Computed values

According to HISS, Hg₆Te₇Zn in R3m has an electron effective mass m* of 0.03 mₑ.